Calculated properties

## orthorhombic Sr-Ag-In-Sn compound SrAg2InSn (Imm2, orthorhombic)
r2SCAN results
formation enthalpy: -0.35 eV atom⁻¹

## orthorhombic holmium rhenium boride HoReB4 (Pbam, orthorhombic)
r2SCAN results
formation enthalpy: -0.67 eV atom⁻¹

## orthorhombic Nb-V-Rh compound NbV2Rh (Ama2, orthorhombic)
r2SCAN results
formation enthalpy: -0.30 eV atom⁻¹

## monoclinic ZrNa2GeSe4 (P2/m, monoclinic)
r2SCAN results
formation enthalpy: -1.19 eV atom⁻¹

## CsRbSe5 (Cm)
r²SCAN+rVV10 results
formation enthalpy: -0.72 eV atom⁻¹

## monoclinic vanadium molybdenum carbide V2Mo2C3 (C2/m, monoclinic)
r2SCAN results
formation enthalpy: -0.35 eV atom⁻¹

## WH2Br6 (C2/c)
r²SCAN+U+rVV10 results
formation enthalpy: -0.41 eV atom⁻¹

## monoclinic zinc titanium fluoride Zn2TiF8 (C2/m, monoclinic)
r2SCAN results
formation enthalpy: -3.04 eV atom⁻¹

## monoclinic platinum antimonide Pt2Sb (C2/m, monoclinic)
r2SCAN results
formation enthalpy: -0.27 eV atom⁻¹

## monoclinic La-Sc-Ga compound La2ScGa2 (C2/m, monoclinic)
r2SCAN results
formation enthalpy: -0.57 eV atom⁻¹

## TaRhSi (P21/m)
r2SCAN results
formation enthalpy: -0.85 eV atom⁻¹

## ZnSO4 (Cmcm)
r2SCAN results
formation enthalpy: -1.57 eV atom⁻¹
experimental value: ZnSO4 (orthorhombic, Pnma): formation enthalpy -982.8 kJ/mol (298 K)

## triclinic C6H4BF3N2Se (P-1, triclinic)
r²SCAN+rVV10 results
formation enthalpy: -0.66 eV atom⁻¹

## Tl2AuSbBr6 (P1)
r²SCAN+rVV10 results
formation enthalpy: -0.65 eV atom⁻¹

## Sc3Pd3Zn2 (P63/mcm)
r2SCAN results
formation enthalpy: -0.70 eV atom⁻¹

## hexagonal Nb-V-Fe compound Nb2VFe3 (P6_3/mmc, hexagonal)
r2SCAN results
formation enthalpy: -0.08 eV atom⁻¹

## orthorhombic La-Sc-Pd compound LaScPd4 (Cmcm, orthorhombic)
r2SCAN results
formation enthalpy: -0.83 eV atom⁻¹

## tetragonal Y-Ni-Zn compound Y5NiZn4 (P4/mmm, tetragonal)
r2SCAN results
formation enthalpy: -0.37 eV atom⁻¹

## orthorhombic barium phosphide Ba4P3 (Pbam, orthorhombic)
r²SCAN+rVV10 results
formation enthalpy: -1.28 eV atom⁻¹

## monoclinic potassium lithium plutonium oxide K3LiPu2O6 (C2/m, monoclinic)
r2SCAN results
formation enthalpy: -2.58 eV atom⁻¹

## tetragonal lanthanum iridium copper arsenide La2Ir4CuAs3 (P-4m2, tetragonal)
r2SCAN results
formation enthalpy: -0.80 eV atom⁻¹

## Lu5Ir4Ge10 (P4/mbm)
r2SCAN results
formation enthalpy: -0.77 eV atom⁻¹

## monoclinic Y-Sc-Pd compound Y4Sc3Pd2 (C2/m, monoclinic)
r2SCAN results
formation enthalpy: -0.36 eV atom⁻¹

## tetragonal Ru-Cu-Al compound RuCuAl2 (P4/mmm, tetragonal)
r2SCAN results
formation enthalpy: -0.57 eV atom⁻¹